DFT results

Within vdW-DF2, monoclinic ZnMgSi₂N₄ (Pc) (uniaxially strained by +1.2% along [010]) is found to have a hole effective mass mh* harmonically averaged over directions of 1.201 m0.
CuBiBr2I2 (P2/m) (at 3 GPa) was studied in PBE+D3(BJ), where its hole effective mass mh* harmonically averaged over directions equals 0.799 m0.
cubic LaBaLiTeO₆ (F4̄3m) (at 8 GPa) was studied in DFT-PBEsol (remark: doubtful), where its hole effective mass mh* harmonically averaged over directions equals 1.179 m0.
BaGeO3 (Amm2) was studied in DFT-PBE, where its hole effective mass mh* harmonically averaged over directions equals 1.732 m0, its shear modulus (VRH average) equals 29.61 GPa, its polycrystalline Young's modulus (Hill) equals 76.29 GPa, its polycrystalline Poisson's ratio ν (Hill average) equals 0.288 and its polycrystalline longitudinal sound velocity equals 4.191 km s⁻¹.
Within DFT-PBE, Ge3Si3N8 (Cc) (at 10 GPa) (remark: doubtful) is found to have a hole effective mass mh* harmonically averaged over directions of 1.401 m0.
Within DFT-PBEsol, orthorhombic HfSnSi₂O₈ (Imm2) (in the unit cell of SnGeSi₂O₈) is found to have a hole effective mass mh* harmonically averaged over directions of 1.486 m0.
A sheet of molybdenum diselenide (biaxial in-plane strain ε = +0.75%) was studied in DFT-r2SCAN, where its hole effective mass mh* harmonically averaged over directions equals 0.574 m0, its strain energy per atom equals 1.442 meV/atom and its average in-plane stress (tensile positive) equals 1.069 N/m.
Within PBE+D3(BJ), cubic Ge₅SiN₈ (F4̄3m) (uniaxially strained by +4.5% along [111]) (remark: doubtful) is found to have a hole effective mass mh* harmonically averaged over directions of 1.068 m0.
hexagonal Sc₂BeP₂S (P6̄m2) was studied in rSCAN, where its hole effective mass mh* harmonically averaged over directions equals 0.427 m0.
Within optB88-vdW, hexagonal MoWTe₄ (P6̄m2) (remark: doubtful) is found to have a hole effective mass mh* harmonically averaged over directions of 1.288 m0.
Within revTPSS, hexagonal Ca₄RbAsO₃ (P6̄m2) (in the unit cell of KCa₄AsO₃) is found to have a hole effective mass mh* harmonically averaged over directions of 2.195 m0.
Within GLLB-SC, monoclinic AlGaS₃ (Cc) (+1.5% equibiaxial strain in (001), other strain components zero) (remark: doubtful) is found to have a hole effective mass mh* harmonically averaged over directions of 1.256 m0.
Li3BiO4 (Pmn21) was studied in DFT-PBEsol, where its hole effective mass mh* harmonically averaged over directions equals 1.062 m0.
Within AM05, tetragonal Ti₄LaCa₂LiO₁₂ (I4/mmm) (remark: doubtful) is found to have a hole effective mass mh* harmonically averaged over directions of 2.042 m0.
Within GLLB-SC, orthorhombic Zn₃CdSe₄ (Pmm2) ((100) biaxial strain, ε = +3.6%) is found to have a hole effective mass mh* harmonically averaged over directions of 0.256 m0.
Within DFT-PBE, monoclinic Ge₃SiO₈ (P2/m) is found to have a hole effective mass mh* harmonically averaged over directions of 1.352 m0.
Within DFT-PBE, InAl2N3 (Cc) (-1.5% biaxial strain in the (001) plane) is found to have a hole effective mass mh* harmonically averaged over directions of 0.770 m0.
Within DFT-PBE, monoclinic Zn₅MgO₆ (Cm) (+2.4% equibiaxial strain in (001), other strain components zero) is found to have a hole effective mass mh* harmonically averaged over directions of 0.552 m0 and a ⟨σ∥⟩ (tension positive) of 6.369 GPa.
Within DFT-PBE, orthorhombic HfSi₂O₆ (C222) (remark: doubtful) is found to have a hole effective mass mh* harmonically averaged over directions of 1.994 m0.
Within DFT (LDA), orthorhombic CdMgSeTe (Pmm2) is found to have a hole effective mass mh* harmonically averaged over directions of 0.266 m0.
Within PBE+D3, CuAu-ordered Ga₂PAs ((001) biaxial strain, ε = +0.8%) is found to have a hole effective mass mh* harmonically averaged over directions of 0.118 m0, a strain energy per atom of 1.066 meV/atom and a ⟨σ∥⟩ (tension positive) of 0.954 GPa.
Within GLLB-SC, hexagonal SrFI (P6₃/mmc) is found to have a hole effective mass mh* harmonically averaged over directions of 0.765 m0.
monoclinic Al₈In₂P₅Sb₅ (Cm) (uniaxially strained by +4.5% along [010]) was studied in mBJ, where its hole effective mass mh* harmonically averaged over directions equals 0.414 m0.
orthorhombic Mo₂S₃Se (Pmm2) ((010) biaxial strain, ε = +3.6%) was studied in PBE+D3(BJ) (remark: doubtful: the gap is so narrow that the bands may be inverted), where its hole effective mass mh* harmonically averaged over directions equals 0.621 m0.
Within WC, monoclinic Ti₃SrBa₂O₉ (Pm) (remark: doubtful) is found to have a hole effective mass mh* harmonically averaged over directions of 1.183 m0.
Within DFT-PBE, Si2N2O (Cmc21) is found to have a hole effective mass mh* harmonically averaged over directions of 2.463 m0.
scheelite strontium tungstate (-4.5% equibiaxial strain in (001), other strain components zero) was studied in WC, where its hole effective mass mh* harmonically averaged over directions equals 2.074 m0.
monoclinic InSc₂YN₄ (P2/m) ((001) biaxial strain, ε = +3.6%) was studied in LAK, where its hole effective mass mh* harmonically averaged over directions equals 0.446 m0, its strain energy per atom equals 41.83 meV/atom and its ⟨σ∥⟩ (tension positive) equals 13.64 GPa.
Within DFT-PBE, Cs2PdI2F4 (C2/m) (-0.5% uniaxial strain along [010]) (remark: doubtful) is found to have a hole effective mass mh* harmonically averaged over directions of 0.229 m0.
orthorhombic TiHfPb₂Se₆ (Pmm2) was studied in PBEsol+U (remark: doubtful: it relaxed to a cell whose proportions differ from the given one's by over 8%), where its hole effective mass mh* harmonically averaged over directions equals 0.474 m0.
tetragonal Hf₂BiNaO₆ (P4/mmm) was studied in WC (remark: doubtful), where its hole effective mass mh* harmonically averaged over directions equals 1.636 m0.
Ti3SiO8 (C2/m) was studied in DFT-r2SCAN, where its hole effective mass mh* harmonically averaged over directions equals 2.116 m0.